Simulation summary

[r2SCAN+rVV10] RbGd2CuSe4 in Cmcm, neutral Se vacancy, Se-rich: ΔE_f = 3.74 eV
[r2SCAN+rVV10] Au3Sm3Sb4 in No. 220, neutral Au-site vacancy, Au-rich limit: ΔE_f = 1.15 eV
[r2SCAN] ordered In1.5Ga0.5O3 in No. 148, neutral Ga-site vacancy, Ga-rich limit: ΔE_f = 9.81 eV
[r2SCAN] Ag2BaGe2 in No. 139, neutral Ba-site vacancy, Ba-rich limit: ΔE_f = 3.99 eV